Computed values

With DFT (PBEsol), we obtain for GeC2O6 (space group C222) (remark: doubtful: it includes the strain energy of another functional's geometry) a formation enthalpy of -0.97 eV atom⁻¹. With DFT (PBE), we obtain for AuIn$_{2}$Ni$_{2}$ (space group P3m1) (remark: doubtful: it includes the strain energy of another functional's geometry) a formation enthalpy of -0.06 eV atom⁻¹. With PBE+D3, we obtain for OS$_{5}$Si$_{2}$Sn (space group P1) a formation enthalpy of -0.94 eV atom⁻¹. Calculations on SnTe$_{4}$W (space group Imma) with DFT (PBEsol) yield a formation enthalpy of 0.02 eV atom⁻¹. Calculations on Pt$_{5}$Y (space group P6/mmm) with DFT-LDA yield a formation enthalpy of -0.67 eV atom⁻¹. With PET-OMat-S (machine-learned potential), we obtain for AsGaInN (space group R3m) a formation enthalpy of -0.10 eV atom⁻¹. Calculations on Ge$_{4}$MgO$_{12}$Zn$_{3}$ (space group C2) with MACE-MPA-0 (machine-learned potential) yield a formation enthalpy of -1.86 eV atom⁻¹. With DFT (PBE), we obtain for tetragonal O$_{2}$Zr a formation enthalpy of -3.42 eV atom⁻¹. Measurements on O2Zr (baddeleyite, P21/c) find a formation enthalpy of -3.7915 eV/atom (298.15 K).